Simulation summary

| Formula | Symmetry | Case | Method | Remark | Substitution energy [eV] |
|---|---|---|---|---|---|
| chalcopyrite MgSiAs2 | I-42d | Ag substituting for Si, 1 in 16 | vdW-DF2 | - | 2.12 |
| minium (lead(II,IV) oxide) | - | Pb-site Mn (Mn_Pb) (3-fold site), substituted fraction x = 1/12 | HSE06 | doubtful: it includes the strain energy of another functional's geometry | 0.02 |